1. monoclinic ordered Sn<sub>0.5</sub>Si<sub>0.5</sub>Se<sub>2</sub> [P2<sub>1</sub>/c, No. 14]: MACE-MPA-0 (machine-learned potential) B<sub>0</sub> 40 GPa
2. monoclinic Mg<sub>2</sub>Ti<sub>3</sub>O<sub>8</sub> [C2/m, No. 12], (100)-oriented surface, film 14.6 angstroms in thickness: SevenNet-0 (machine-learned potential) surface energy σ 0.75 J/m²